Calculated properties

| compound | symmetry | case | method | remark | result |
|---|---|---|---|---|---|
| amorphous In-Ga-Zn-O (In:Ga:Zn = 1:3:2) | - | O atom (neighbours Zn at 1.90 Å (which has 3 O), Ga at 2.02 Å (5 O), Ga at 2.13 Å (5 O), In at 2.19 Å (6 O); 3.63 Å from the defect) at interstitial H (charge -1; as H on metal; nearest metals Ga at 1.6 Å, Ga at 2.4 Å, Zn at 2.4 Å, Ga at 2.8 Å and Zn at 2.9 Å) | LAK ΔSCF on r²SCAN geometries | not checked against measurements; a learned potential made the glass; usually not the lowest form at this charge; includes a lasting rearrangement of the glass; without the cell's charged background, about 0.2 eV higher per unit of positive charge | O 1s core-level binding energy shift relative to the O average in the defect-free film 0.02 eV |
| anatase titanium dioxide | I4$_{1}$/amd, #141 | fluorine on the oxygen site adjacent to a missing titanium atom, charge -3, atom: O with 2 Ti at 1.80 to 1.84 Å, 2.0 Å from the defect | PBEsol ΔSCF on r²SCAN geometries | such values missed their lab check | O 1s core-level binding energy shift from the defect-free crystal -0.41 eV |